compound; space group; system; theory; remark; result
the reaction Ni(CO)4* → Ni(CO)3* + CO* on Si-terminated NiSi2(111) precovered with 5.2 CH3 per nm²; -; 1.15 nm² cell; RPBE//rev-vdW-DF2; any barrier to entering the layer is left out; transition-state energy relative to the gas-phase reactant 1.88 eV
ZrCl₄ adsorbed on fluorinated hexagonal La₂O₃(0001) with 15.0 F per nm²; -; coverage 0.83 × 10¹⁴ cm⁻², molecular state; r2SCAN+rVV10; "not checked against measurements; one of several forms of this termination; the surface is metastable, as it has a lower form; a bond of the surface opens"; adsorption energy E_ads (negative = exothermic) -1.82 eV
diffusion of the pair of substitutional Cu and a vacancy on Si sites along the (114)[1-10] symmetric tilt grain boundary in C11b WSi2; -; -; RPBE; not checked against measurements; energy of the defect at the boundary minus that of the same defect in bulk WSi₂ -2.59 eV
bare Si(100), with buckled dimers (p(2×2)); -; reacted Ta(NtBu)(NEt2)3 (split into C12H29N3Ta (on Si) and C4H10N (on Si)), coverage 0.42 per nm²; r2SCAN on r2SCAN+rVV10 geometries; other products may be lower; adsorbate-induced vacuum level shift relative to the adsorbate-free surface -1.34 eV
N* on Mo(110) with 4.5 pre-adsorbed N(CH₃)₂* per nm²; -; 1.12 nm² surface supercell; rev-vdW-DF2; -; "q_ads (Bader) -1.22 e; change in work function due to adsorption 0.08 eV; ω_max of the adsorbate (harmonic) 559 cm⁻¹"
zinc-blende Si₀.₅Ge₀.₅; F-43m, No. 216; Ag_Si center, atomically ordered alloy, net magnetization 2 μB/cell (q = -1), 1 μB/cell (q = -2); HSE06; "the spin is unsure; such barriers missed their lab check, and real ones can be far lower"; "Marcus barrier for electron capture in charge state -1 0.03 eV; hole capture barrier from Marcus theory (initial charge state -2) 1.39 eV"
Co_5 on clean distorted-cubic TaN(100); -; minimum-energy configuration found, non-reacted with the surface; PBEsol; "the same calculation in r2SCAN+rVV10 missed its lab check; the intact adatom is only metastable; a soft, vacancy-free slab, unlike the real crystal"; "per-atom dissociation energy of the supported cluster into isolated adatoms 0.74 eV; energy required to detach a single atom from the cluster onto the bare surface as an isolated adatom 1.18 eV"
amorphous In-Zn oxide (In:Zn = 2:1); -; "In atom (bonded to 5 O; to 6 O without the defect; 2.37 Å from the defect) at an O vacancy holding one H (charge -1; as H on metal; the missing O was bonded to 4 In; nearest metals In at 1.7 Å, In at 2.4 Å, In at 2.5 Å, In at 2.5 Å and Zn at 2.8 Å)"; r2SCAN; "not checked against measurements; a learned potential made the glass; it may ionize in a larger cell; metals trap two of the electrons, and in HSE06 such forms are almost never as stable as charge +1; includes a lasting rearrangement of the glass; without the cell's charged background, about 0.2 eV higher per unit of positive charge; with the core hole its sign may differ"; "initial-state contribution to the In 1s binding energy shift from the average over In atoms in the defect-free film 0.12 eV; defect-induced initial-state shift in the In 1s binding energy of the same atom 0.28 eV"
pristine Ir(111); -; ordered monolayer of the carboxylic acid C12H25NO2 (R-COOH → RCOO* + ½ H2, R = 11-aminoundecyl), surface density 4.49 molecules per nm², 2 in each cell; rev-vdW-DF2; not checked against measurements; φ (uncoated substrate) 5.78 eV
the gas-phase dissociative electron attachment e⁻ + IrCp(vtms)(CO) → Ir(vtms)(CO)⁻ + Cp; -; vtms: vinyltrimethylsilane; PBE0-D3(BJ)//ωB97X-D3(BJ); not checked against measurements; 0 K thermochemical limit for the reaction 2.21 eV
β-Ga₂O₃; -; K_Ga center, charge +1, spin 3/2, on the Ga site with 4 O at a mean 1.84 Å, about C1 symmetry, nucleus: O with 2 Ga at 1.87 to 1.94 Å and 1 K at 2.35 Å, 3.84 Å from the atom with the most spin; DD-PBE0 on HSE06 geometries; a lower, rearranged state exists; "isotropic ¹⁷O HFCC -25.0 MHz; ¹⁷O dipolar hyperfine coupling T (A∥ = a_iso + 2T) -38.8 MHz; ¹⁷O quadrupole coupling constant -12.2 MHz; spin density integrated over the atom's Voronoi cell 0.757 electrons"
alpha-quartz SiO₂; P3₂21, No. 154; V_O–F_O complex, total magnetization (μB): 1 for q = +2, 0 for q = +1, metastable minimum for q = +2; DD-r2SCAN; "one charge is never the lowest (negative U); the pair isn't bound at some charges"; "transition level ε(2+/1+) measured from the VBM 1.75 eV; transition level ε(2+/1+) measured down from the CBM 8.84 eV"
wurtzite GaN; -; Mg_Ga–Cd_Ga complex, charge -1, spin 1/2, about Cs symmetry, nucleus: Ga with 4 N at 1.92 to 1.97 Å, 4.43 Å from the atom with the most spin, mean of 2 alike; HSE06; the isotropic part lacks core polarization; "⁶⁹Ga principal hyperfine coupling constant (smallest in magnitude) -6.98 MHz; intermediate-magnitude principal value of the ⁶⁹Ga hyperfine tensor -9.68 MHz; ⁶⁹Ga A-tensor eigenvalue of largest magnitude -10.0 MHz"
C; Fd-3m; Mg on C's site next to interstitial C, charge -2, C1 but nearly Cs symmetry, further mode above the host's phonon bands: the 5th highest of 5 calculated, largest on a C with 4 C as neighbours; r2SCAN; the defect has a further local mode, which wasn't calculated; harmonic vibrational frequency 1392 cm⁻¹
a free-standing (110) film of 6 cation layers cut from rutile (P42/mnm) TiO2; -; 2×1 cell, bare, doped with 1 Ta for Ti and 1 N for O per 38 Å² cell, dopants in the second cation layer; r2SCAN on r2SCAN+rVV10 geometries; the same calculation in r2SCAN+rVV10 missed its lab check; Ta dopant segregation energy from the center of the film (negative favors segregation) -0.113 eV per Ta
HfZrO4; P-1; In on Zr's site, an ordered alloy; DD-RSH-CAM; this charge state isn't settled; "shortest In–O separation, defect charge +3 2.07 Å; In dopant offset from the lattice site at q = +3 0.27 Å"